First-principles data

## 4H-silicon carbide, vanadium dopant on a Si site, 4H, Si(k) site, q = +1
r2SCAN results
distance from V to C (the 4 nearest C): 1.93 Å
stretching force constant between V and C (the 4 nearest C): 12.7 eV/Å²